First-principles data

hexagonal lead dibromide in P6$_3$mc, 2D form, 2-layer by HSE06@PBE → electron affinity 4.01 eV
anti-CdCl2-type cesium monoxide(11-20) surface in R-3m, thickness t = 6.2 Å by r2SCAN+D4 → electron affinity 1.21 eV; vs lab value: Cs2O (R-3m): electron affinity = 0.6 eV (n-type)
rhombohedral Bi$_2$Te$_2$Se in R3m, 2D form, 1L nanosheet by PBE+D3(BJ) (remark: doubtful) → electron affinity 4.22 eV
Cd2HgSSe2 in Imm2, (100) surface, 4.3 Å film by PBE+D3 → electron affinity 4.04 eV
orthorhombic Mg$_2$CdO$_3$(010) surface in Immm, thickness t = 9.0 Å by PBE0@PBE → electron affinity 2.68 eV
15R-zinc(II) sulfide(11-20) surface in R3m, thickness t = 5.7 Å by PBEsol → electron affinity 3.48 eV; vs lab value: ZnS (zincblende, F-43m): electron affinity = 3.9 eV
tetragonal AlGaAs$_2$(100) surface in P-4m2, thickness t = 6.1 Å by HSE06@PBE → electron affinity 4.65 eV
ScGaN2 in Pmn21, (100) surface, 5.0 Å film by PBEsol → electron affinity 2.68 eV
Sb2STe2, neutral S vacancy in a sheet, 35-atom cell by HSEsol (remark: doubtful) → electron affinity 4.90 eV
Pb5S4Se in C2/m, (100) surface, 18.5 Å film by revTPSS → electron affinity 3.86 eV
orthorhombic antimony(III) selenide in Pnma, 2D form, 1L nanosheet by PBE+rVV10L → electron affinity 4.40 eV; vs lab value: Sb2Se3 (Pnma): electron affinity = 4.15 eV
monoclinic BiSb$_3$Se$_2$Te$_4$ in Pm, 2D form, 1L nanosheet by PBE+D3 (remark: doubtful) → electron affinity 3.24 eV
orthorhombic TiSnS$_4$(110) surface in Imma, thickness t = 10.0 Å by PBE → electron affinity 5.31 eV
orthorhombic MgTiN$_2$(001) surface in Pnma, thickness t = 7.1 Å by r²SCAN → electron affinity 2.64 eV
chalcopyrite zinc tin antimonide(110) surface, thickness t = 6.7 Å by HSE06 → electron affinity 4.65 eV
tetragonal SnCO$_4$(100) surface in I-4, thickness t = 4.8 Å by PBE → electron affinity 5.75 eV
orthorhombic MgZn$_4$S$_5$(100) surface in Imm2, thickness t = 5.7 Å by LDA → electron affinity 3.47 eV
rock-salt magnesium sulphide(110) surface in Fm-3m, thickness t = 3.7 Å by PBEsol → electron affinity 3.34 eV
monoclinic Mg$_4$ZnO$_5$(110) surface in C2/m, thickness t = 5.6 Å by PBE → electron affinity 3.38 eV
CsRbFCl in P4mm, (110) surface, 6.3 Å film by PBE → electron affinity 1.17 eV
germanium-IV(110) surface, H-terminated 4.9 Å slab by PBE → electron affinity 3.49 eV
orthorhombic HfPtGe$_2$(100) surface in Pmn2$_1$, thickness t = 3.8 Å by PBE → electron affinity 4.12 eV
SnBiSbTe4 in R3m, sheet, 2 layers by optB88-vdW (remark: doubtful) → electron affinity 4.34 eV
trigonal Zn₃SSeTe in P3m1, No. 156, (112̄0) face, 8.2 Å film by PBE → electron affinity 3.77 eV